an O vacancy with added N near the interface of amorphous SiO2 on amorphous InGaZnO4, 2.2 Å into the amorphous InGaZnO4 from interface 2 / TASK (remark: one site in one model; a metastable level in HSE06; the glass itself may hold the carrier; the passivant doesn't stay bonded at the defect; the defect moves or rebonds away from this site; includes a wider rearrangement of the stack; an unsure charge correction; the same calculation in HSE06 missed its lab check) / transition level above valence band of amorphous InGaZnO4 (+4/+3): 0.76 eV